DFT results

crystal  symmetry  system  method  result  measured
Sr2TiNbO6 (strontium titanium niobium oxide)  Fm-3m  +1.5% [110] uniaxial strain  PBEsol  density 5.485 g/cm³; mean distance to the nearest neighbour 2.133 Å; shortest distance from Nb to its first shell of neighbours 1.989 Å; longest distance from Nb to its first shell of neighbours 2.000 Å; mean transverse strain -0.407 %  -
NaCrO2 (sodium chromium oxide)  C2/m  -  PBE  density 4.274 g/cm³; mean distance to the nearest neighbour 2.110 Å; lattice constant a 5.130 Å; lattice constant b 3.016 Å; lattice constant c 5.651 Å; β of the conventional cell 108.0 °  -
WSeTe  P-6m2  -  rev-vdW-DF2  density 9.430 g/cm³; mean distance to the nearest neighbour 2.644 Å; lattice constant a 3.415 Å; lattice constant c 13.62 Å; mean distance from the W site to its 6 nearest neighbours 2.644 Å  -
Li2H2AsCl  Pmm2  -  PBE  density 2.111 g/cm³; mean distance to the nearest neighbour 1.958 Å; lattice constant a 3.726 Å; lattice constant b 4.346 Å; lattice constant c 6.132 Å; mean distance from the As site to its first shell of neighbours 1.535 Å  -
Ta4WC5 (tantalum tungsten carbide)  R-3m  -  r2SCAN  density 14.61 g/cm³; mean distance to the nearest neighbour 2.219 Å; lattice constant a 3.146 Å; lattice constant c 38.47 Å; mean distance from the W site to its 6 nearest neighbours 2.202 Å  -
NbSSe  P3m1  -  PBE+D3(BJ)  density 5.649 g/cm³; mean distance to the nearest neighbour 2.519 Å; lattice constant a 3.362 Å; lattice constant c 24.50 Å; mean distance from the Nb site to its 6 nearest neighbours 2.531 Å  -
GePbCSn  R3m  -  rev-vdW-DF2  density 7.034 g/cm³; mean distance to the nearest neighbour 2.358 Å; lattice constant a 4.057 Å; lattice constant c 20.39 Å; mean distance from the Pb site to its 3 nearest neighbours 2.444 Å  -
PtCoSi  Pm  -  PBEsol  density 12.33 g/cm³; mean distance to the nearest neighbour 2.288 Å; lattice constant a 5.919 Å; lattice constant b 3.588 Å; lattice constant c 6.023 Å; β of the conventional cell 117.0 °  -
KLaNbTiO6  F-43m  -  PBEsol  density 5.604 g/cm³; mean distance to the nearest neighbour 2.128 Å; lattice constant a 7.892 Å; mean distance from the Nb site to its 6 nearest neighbours 1.987 Å  -
Ba2SnZrO6 (barium tin zirconium oxide)  P4/mmm  -  PBEsol  density 6.726 g/cm³; mean distance to the nearest neighbour 2.238 Å; lattice constant a 4.166 Å; lattice constant c 8.261 Å; mean distance from the Sn site to its 6 nearest neighbours 2.071 Å  -
Cs2AgYCl6 (cesium silver yttrium chloride)  Fm-3m  -  PBEsol  density 3.798 g/cm³; mean distance to the nearest neighbour 2.840 Å; lattice constant a 10.57 Å; mean distance from the Ag site to its 6 nearest neighbours 2.679 Å  a = 10.698 Å (cubic elpasolite (K2NaAlF6 type))
VTa2MoSi8  P4/mmm  -  LDA  density 7.543 g/cm³; mean distance to the nearest neighbour 2.573 Å; lattice constant a 3.188 Å; lattice constant c 15.89 Å; mean distance from the Ta site to its 10 nearest neighbours 2.658 Å  -